Calculated properties

| Formula | Space group | Case | Functional | Remark | Highest phonon wavenumber at q = 0 (without LO–TO splitting) [1/cm] |
|---|---|---|---|---|---|
| hexagonal Co₄GeTi | P6̄m2 | - | MACE-MPA-0 (machine-learned potential) | without LO-TO splitting | 270 |
| MoSe₂ | - | 2D form, uniaxially strained in-plane by -2.4%, normal to a shortest lattice vector | Stillinger-Weber (force field) | without LO-TO splitting | 403 |